DFT results

At the r²SCAN+rVV10 level, a surface Ru atom (bonded to 9 Ru, and to O of the adsorbate; 1.2 Å below the adsorbate-free surface's top heavy atom) beside intact adsorbed SO2 on Ru(0001), with a quarter layer of O in hcp hollows (2×2) (coverage 0.99 per nm²) shows a shortest Ru–Ru bond of 2.57 angstrom, a d_max(Ru–Ru) of 2.73 angstrom and a d(Ru–O_ads) of 2.14 angstrom.